First-principles data

Task: estimate the LC-ωPBE-D3(BJ)/SMD//B3LYP-D4 result for the scission of the Si-N bond of Si(NHSiH$_{3}$)$_{2}$(OH)-NHSiH$_{3}$ (a Si3N4 model cluster) by OH⁻ in aqueous solution (3 added explicit waters, c(etchant) = 1 mol/L, along the associative path) (remark: this method missed its lab check; the change with temperature is unreliable; ωB97M-V's Si-N barriers are far below those from measured etch rates).
Answer: log10 of the Eyring rate per bond in s⁻¹ (80 °C, 1 mol/L of etchant) 2.6

Task: estimate the DLPNO-CCSD(T)/CBS//B3LYP-D4 plus ωB97M-V/SMD solvation result for the Si-N bond-breaking reaction in wet etching of silicon nitride by aqueous F⁻ (cluster model Si(NH$_{2}$)$_{2}$F-NHSiH$_{3}$) (2 added explicit waters, c(etchant) = 1 mol/L, along the associative path) (remark: this method missed its lab check; the change with temperature is unreliable; ωB97M-V's Si-N barriers are far below those from measured etch rates).
Answer: log10 of the Eyring rate per bond in s⁻¹ (80 °C, 1 mol/L of etchant) -0.3

Q: What does PBE0-D3(BJ)/SMD//B3LYP-D4 give for aqueous Si-O scission with HF as the etching species (SiF$_{3}$-OGe(OH)$_{3}$ cluster for SiGe oxide) (3 added explicit waters, c(etchant) = 1 mol/L, along the associative path) (remark: this method missed its lab check; the change with temperature is unreliable)?
A: The log10 of the Eyring rate per bond in s⁻¹ (80 °C, 1 mol/L of etchant) is 6.5.

Task: estimate the DLPNO-CCSD(T)/CBS//B3LYP-D4 plus ωB97M-V/SMD solvation result for the aqueous cleavage of the Si-C bond of Si(OSiH3)(OH)2-CH3 (a cluster model of a low-k organosilicate) by F⁻ (3 further explicit waters, etchant at 1 mol/L, associative path) (remark: this method missed its lab check; the change with temperature is unreliable).
Answer: log10 of the Eyring rate per bond in s⁻¹ (80 °C, 1 mol/L of etchant) -13.4

Q: What does ωB97M-V/C-PCM//B3LYP-D4 give for Si-N bond breaking by H2O (H$_{3}$PO$_{4}$-assisted, aqueous, Si3N4 cluster model Si(NHSiH$_{3}$)$_{2}$(NH$_{2}$)-NHSiH$_{3}$) (3 added explicit waters, c(etchant) = 1 mol/L, along the associative path) (remark: this method missed its lab check; the change with temperature is unreliable; probably overstates the barrier, as another protonated group would leave first; another path, with a much lower barrier, may be taken instead; ωB97M-V's Si-N barriers are far below those from measured etch rates)?
A: The log10 of the Eyring rate per bond in s⁻¹ (80 °C, 1 mol/L of etchant) is 4.6 and the log10 of the Eyring rate per bond in s⁻¹ (160 °C, 1 mol/L of etchant) is 3.9.

Q: What does ωB97M-V/C-PCM//B3LYP-D4 give for the aqueous cleavage of the Y-O bond of Y(OH)2(H2O)-OSi(OH)3 (a cluster model of a silicate of Y) by H3PO4 (3 further explicit waters, etchant at 1 mol/L, a path on which the metal first binds the new group) (remark: this method missed its lab check; the change with temperature is unreliable; rough, as its top isn't a saddle; the metal has fewer neighbors than in many solids, so may react far more easily than its film; the metal may hold too few waters; ωB97M-V's barriers on metals are below measured ones; forms with a further bridge, which can be much lower, were left out)?
A: The log10 of the Eyring rate per bond in s⁻¹ (80 °C, 1 mol/L of etchant) is -1.2 and the log10 of the Eyring rate per bond in s⁻¹ (160 °C, 1 mol/L of etchant) is 1.3.

Q: What does PBE0-D3(BJ)/SMD//B3LYP-D4 give for the breaking of the Mo-O bond in a cluster model of MoO$_{3}$, MoO$_{2}$(OH)-OMoO$_{2}$OH, on reaction with HBr in the aqueous phase (3 more waters included explicitly, 1 mol dm⁻³ etchant with its components already associated, metal first takes up the new ligand) (remark: this method missed its lab check; the change with temperature is unreliable; the vibrations don't confirm a saddle; the metal has fewer neighbors than in many solids, so may react far more easily than its film; the metal may hold too few waters; ωB97M-V's barriers on metals are below measured ones; forms with a further bridge, which can be much lower, were left out)?
A: The log10 of the Eyring rate per bond in s⁻¹ (80 °C, 1 mol/L of preassociated etchant) is 6.0.

Task: estimate the LC-ωPBE-D3(BJ)/SMD//B3LYP-D4 result for the aqueous cleavage of the B-O bond of [B(OH)3-OSiH3]⁻ (a cluster model of borosilicate glass) by H3PO4 (with 3 extra water molecules treated explicitly, 1 mol L⁻¹ etchant, via a dissociative pathway) (remark: this method missed its lab check; the change with temperature is unreliable).
Answer: log10 of the Eyring rate per bond in s⁻¹ (80 °C, 1 mol/L of etchant) 7.0 and log10 of the Eyring rate per bond in s⁻¹ (160 °C, 1 mol/L of etchant) 8.0

Task: estimate the ωB97M-V/C-PCM//B3LYP-D4 result for the aqueous oxidation of the Si-H bond of Si(OSiH3)(SiH3)2-H (a cluster model of silicon's native oxide) by peracetic acid (microsolvated by 3 additional H2O, c(etchant) = 1 mol/L, oxidation in multiple steps) (remark: this method missed its lab check; the change with temperature is unreliable).
Answer: log10 of the Eyring rate per bond in s⁻¹ (80 °C, 1 mol/L of etchant) -6.3

Q: What does LC-ωPBE-D3(BJ)/SMD//B3LYP-D4 give for the oxidation of the Ge–Ge bond in the Ge model cluster GeH$_{2}$(GeH$_{3}$)-GeH$_{3}$ by aqueous HOCl (oxidation by a one-step mechanism, 1 mol dm⁻³ etchant, 3 explicit water molecules added) (remark: this method missed its lab check; the change with temperature is unreliable; B3LYP-D4 and ωB97M-V disagree, so the saddle may be misplaced; ωB97M-V's barriers for Ge and SiGe are far above those from measured etch rates)?
A: The log10 of the Eyring rate per bond in s⁻¹ (80 °C, 1 mol/L of etchant) is -14.2.

Task: estimate the ωB97M-V/C-PCM//B3LYP-D4 result for the aqueous oxidation of the Si-H bond of Si(OSiH3)(SiH3)(OH)-H (a cluster model of silicon with oxygen) by peracetic acid (3 further explicit waters, etchant at 1 mol/L, multistep oxidation) (remark: this method missed its lab check; the change with temperature is unreliable).
Answer: log10 of the Eyring rate per bond in s⁻¹ (80 °C, 1 mol/L of etchant) -3.8

Q: What does ωB97M-V/C-PCM//B3LYP-D4 give for the Si–Si bond-breaking reaction between OH⁻ and Si(GeH$_{3}$)(SiH$_{3}$)(OH)-SiH$_{3}$, a cluster model for SiGe, in water (3 added explicit waters, c(etchant) = 1 mol/L, along the associative path) (remark: this method missed its lab check; the change with temperature is unreliable)?
A: The log10 of the Eyring rate per bond in s⁻¹ (80 °C, 1 mol/L of etchant) is 5.5.

Task: estimate the PBE0-D3(BJ)/SMD//B3LYP-D4 result for aqueous Si-O scission with F⁻ as the etching species (Si(OH)F$_{2}$-OSiH$_{3}$ cluster for SiO$_{2}$) (2 added explicit waters, c(etchant) = 1 mol/L, along the associative path) (remark: this method missed its lab check; the change with temperature is unreliable).
Answer: log10 of the Eyring rate per bond in s⁻¹ (80 °C, 1 mol/L of etchant) 1.9

Task: estimate the ωB97M-V/C-PCM//B3LYP-D4 result for the Si(NH$_{2}$)$_{3}$-NHSi(NH$_{2}$)$_{3}$ + HF reaction in water (Si–N bond breaking, silicon nitride cluster model) (3 added explicit waters, c(etchant) = 1 mol/L, along the associative path) (remark: this method missed its lab check; the change with temperature is unreliable; probably overstates the barrier, as another protonated group would leave first; ωB97M-V's Si-N barriers are far below those from measured etch rates).
Answer: log10 of the Eyring rate per bond in s⁻¹ (80 °C, 1 mol/L of etchant) 4.1

Task: estimate the PBE0-D3(BJ)/SMD//B3LYP-D4 result for the Sn(OH)$_{3}$-NHSn(OH)$_{3}$ + H$_{3}$PO$_{4}$ reaction in water (Sn–N cleavage, cluster model of an oxidized Sn nitride surface) (3 additional explicit waters, etchant concentration 1 mol/L, via initial coordination of the entering group to the metal) (remark: this method missed its lab check; the change with temperature is unreliable; rough, as its top isn't a saddle; the metal has fewer neighbors than in many solids, so may react far more easily than its film; the metal may hold too few waters; ωB97M-V's barriers on metals are below measured ones; forms with a further bridge, which can be much lower, were left out).
Answer: log10 of the Eyring rate per bond in s⁻¹ (80 °C, 1 mol/L of etchant) 3.8 and log10 of the Eyring rate per bond in s⁻¹ (160 °C, 1 mol/L of etchant) 5.6

Q: What does LC-ωPBE-D3(BJ)/SMD//B3LYP-D4 give for the aqueous cleavage of the Sn-O bond of Sn(OH)3-OSn(OH)3 (a cluster model of SnO2) by HF2⁻ (3 further explicit waters, etchant at 1 mol/L, a path on which the metal first binds the new group) (remark: this method missed its lab check; the change with temperature is unreliable; the metal has fewer neighbors than in many solids, so may react far more easily than its film; the metal may hold too few waters; ωB97M-V's barriers on metals are below measured ones; forms with a further bridge, which can be much lower, were left out)?
A: The log10 of the Eyring rate per bond in s⁻¹ (80 °C, 1 mol/L of etchant) is 6.3.

Q: What does DLPNO-CCSD(T)/CBS//B3LYP-D4 plus ωB97M-V/SMD solvation give for aqueous hydrolysis of the silicon–nitrogen bond by H2O in silicon nitride modeled as the Si(OH)$_{3}$-NH$_{2}$ cluster (no further explicit waters, etchant at 1 mol/L, associative path) (remark: this method missed its lab check; the change with temperature is unreliable; ωB97M-V's Si-N barriers are far below those from measured etch rates)?
A: The log10 of the Eyring rate per bond in s⁻¹ (80 °C, in pure water) is -2.4 and the log10 of the Eyring rate per bond in s⁻¹ (160 °C, in pure water) is -0.5.

Task: estimate the ωB97M-V/C-PCM//B3LYP-D4 result for the oxidation of the In–As bond in In(OH)$_{2}$(H$_{2}$O)-AsH$_{2}$ (a cluster model of InAs) by aqueous H$_{2}$O$_{2}$ in the presence of H$_{3}$O⁺ (3 more explicit waters, c(etchant) = 1 mol/L, etchant preassembled, oxidation in multiple steps) (remark: this method missed its lab check; the change with temperature is unreliable; B3LYP-D4 and ωB97M-V disagree, so the saddle may be misplaced; probably too high, as this functional overestimates saddles with a long O-O bond; the metal has fewer neighbors than in many solids, so may react far more easily than its film; the metal may hold too few waters; ωB97M-V's barriers on metals are below measured ones).
Answer: log10 of the Eyring rate per bond in s⁻¹ (80 °C, 1 mol/L of preassociated etchant) -8.4

Task: estimate the ωB97M-V/C-PCM//B3LYP-D4 result for the reaction of HF$_{2}$⁻ with GeH(GeH$_{3}$)$_{2}$-H (a germanium cluster model) in water that breaks the Ge–H bond (3 additional explicit water molecules, 1 M etchant, direct pathway without adduct formation) (remark: this method missed its lab check; the change with temperature is unreliable; ωB97M-V's barriers for Ge and SiGe are far above those from measured etch rates).
Answer: log10 of the Eyring rate per bond in s⁻¹ (80 °C, 1 mol/L of etchant) -9.3

Task: estimate the DLPNO-CCSD(T)/CBS//B3LYP-D4 plus ωB97M-V/SMD solvation result for the aqueous cleavage of the Si-H bond of Si(SiH3)(NH2)(OH)-H (a cluster model of silicon with nitrogen) by HF (3 added explicit waters, c(etchant) = 1 mol/L, along the associative path) (remark: this method missed its lab check; the change with temperature is unreliable; probably overstates the barrier, as another protonated group would leave first).
Answer: log10 of the Eyring rate per bond in s⁻¹ (80 °C, 1 mol/L of etchant) -3.6

Task: estimate the r2SCAN-D4/SMD//B3LYP-D4 result for In–P bond oxidation in InCl$_{2}$(H$_{2}$O)-PH$_{2}$ (InP cluster model) by aqueous Br$_{2}$ (microsolvated by 3 additional H2O, c(etchant) = 1 mol/L, oxidation in multiple steps) (remark: this method missed its lab check; the change with temperature is unreliable; rough, as its top isn't a saddle; the metal has fewer neighbors than in many solids, so may react far more easily than its film; the metal may hold too few waters; ωB97M-V's barriers on metals are below measured ones).
Answer: log10 of the Eyring rate per bond in s⁻¹ (80 °C, 1 mol/L of etchant) 7.0

Q: What does PBE0-D3(BJ)/SMD//B3LYP-D4 give for the aqueous cleavage of the Sb-O bond of Sb(OH)2-OSb(OH)2 (a cluster model of the native oxide of a III-V compound of Sb) by OH⁻ (3 added explicit waters, c(etchant) = 1 mol/L, along the associative path) (remark: this method missed its lab check; the change with temperature is unreliable)?
A: The log10 of the Eyring rate per bond in s⁻¹ (80 °C, 1 mol/L of etchant) is 7.9.

Task: estimate the ωB97M-V/C-PCM//B3LYP-D4 result for Si–O bond cleavage in SiF$_{3}$-OSi(OH)F$_{2}$ (a cluster model of SiO$_{2}$) by HF together with H$_{3}$O⁺ in aqueous solution (microsolvated by 3 additional H2O, c(preassociated etchant) = 1 mol/L, associative path) (remark: this method missed its lab check; the change with temperature is unreliable).
Answer: log10 of the Eyring rate per bond in s⁻¹ (80 °C, 1 mol/L of preassociated etchant) 2.6

Q: What does LC-ωPBE-D3(BJ)/SMD//B3LYP-D4 give for the Sn-O bond-breaking step in wet etching of SnO$_{2}$ (modeled by the Sn(OH)$_{3}$-OSn(OH)$_{3}$ cluster) by liquid water (1 further explicit water, in pure water, hydrolysis) (remark: this method missed its lab check; the change with temperature is unreliable; the metal has fewer neighbors than in many solids, so may react far more easily than its film; the metal may hold too few waters; ωB97M-V's barriers on metals are below measured ones; forms with a further bridge, which can be much lower, were left out)?
A: The log10 of the Eyring rate per bond in s⁻¹ (80 °C, in pure water) is 8.0 and the log10 of the Eyring rate per bond in s⁻¹ (160 °C, in pure water) is 8.9.

Q: What does r2SCAN-D4/SMD//B3LYP-D4 give for the aqueous cleavage of the Ti-N bond of Ti(OOH)(OH)2-NHTi(OH)3 (a cluster model of titanium nitride in peroxide) by H2O2 (keeping its O-O bond) (3 additional explicit waters, etchant concentration 1 mol/L, via initial coordination of the entering group to the metal) (remark: this method missed its lab check; the change with temperature is unreliable; the metal has fewer neighbors than in many solids, so may react far more easily than its film; the metal may hold too few waters; ωB97M-V's barriers on metals are below measured ones; forms with a further bridge, which can be much lower, were left out)?
A: The log10 of the Eyring rate per bond in s⁻¹ (80 °C, 1 mol/L of etchant) is 2.7.

Task: estimate the r2SCAN-D4/SMD//B3LYP-D4 result for the aqueous cleavage of the Si-O bond of SiF3-OAs(OH)2 (a cluster model of arsenic-doped oxide) by water (microsolvated by 3 additional waters, in pure water, associative channel) (remark: this method missed its lab check; the change with temperature is unreliable).
Answer: log10 of the Eyring rate per bond in s⁻¹ (80 °C, in pure water) 8.3 and log10 of the Eyring rate per bond in s⁻¹ (160 °C, in pure water) 7.5

Task: estimate the r2SCAN-D4/SMD//B3LYP-D4 result for the aqueous-phase reaction of NH$_{3}$ with Si(OH)$_{3}$-SiH$_{3}$ (Si cluster model) that breaks the Si-Si bond (3 added explicit waters, c(etchant) = 1 mol/L, along the associative path) (remark: this method missed its lab check; the change with temperature is unreliable).
Answer: log10 of the Eyring rate per bond in s⁻¹ (80 °C, 1 mol/L of etchant) -3.0

Q: What does r2SCAN-D4/SMD//B3LYP-D4 give for the aqueous cleavage of the Si-B bond of SiH2(OH)-BH3⁻ (a cluster model of boron-doped silicon) by F⁻ (3 additional explicit water molecules, 1 M etchant, direct pathway without adduct formation) (remark: this method missed its lab check; the change with temperature is unreliable; continuum solvation is poor at so high a charge)?
A: The log10 of the Eyring rate per bond in s⁻¹ (80 °C, 1 mol/L of etchant) is -8.4.

Q: What does PBE0-D3(BJ)/SMD//B3LYP-D4 give for Si–O bond cleavage in SiF$_{3}$-OSi(OH)$_{3}$ (a cluster model of SiO$_{2}$) by HF$_{2}$⁻ in aqueous solution (3 added explicit waters, c(etchant) = 1 mol/L, along the associative path) (remark: this method missed its lab check; the change with temperature is unreliable)?
A: The log10 of the Eyring rate per bond in s⁻¹ (80 °C, 1 mol/L of etchant) is 7.8.

Q: What does LC-ωPBE-D3(BJ)/SMD//B3LYP-D4 give for the aqueous cleavage of the Hf-O bond of Hf(OH)3-OSi(OH)3 (a cluster model of a silicate of Hf) by OH⁻ (3 further explicit waters, etchant at 1 mol/L, hydrolysis) (remark: this method missed its lab check; the change with temperature is unreliable; the metal has fewer neighbors than in many solids, so may react far more easily than its film; the metal may hold too few waters; ωB97M-V's barriers on metals are below measured ones; forms with a further bridge, which can be much lower, were left out)?
A: The log10 of the Eyring rate per bond in s⁻¹ (80 °C, 1 mol/L of etchant) is 4.9.

Task: estimate the DLPNO-CCSD(T)/CBS//B3LYP-D4 plus ωB97M-V/SMD solvation result for the Si-N bond-breaking reaction in wet etching of silicon nitride by aqueous F⁻ (cluster model Si(NH$_{2}$)(OH)$_{2}$-NHSiH$_{3}$) (3 added explicit waters, c(etchant) = 1 mol/L, along the associative path) (remark: this method missed its lab check; the change with temperature is unreliable; ωB97M-V's Si-N barriers are far below those from measured etch rates).
Answer: log10 of the Eyring rate per bond in s⁻¹ (80 °C, 1 mol/L of etchant) 0.2

Task: estimate the LC-ωPBE-D3(BJ)/SMD//B3LYP-D4 result for the aqueous cleavage of the Ge-Ge bond of Ge(OH)3-GeH3 (a cluster model of germanium) by HF (3 further explicit waters, etchant at 1 mol/L, associative path) (remark: this method missed its lab check; the change with temperature is unreliable; ωB97M-V's barriers for Ge and SiGe are far above those from measured etch rates).
Answer: log10 of the Eyring rate per bond in s⁻¹ (80 °C, 1 mol/L of etchant) -14.0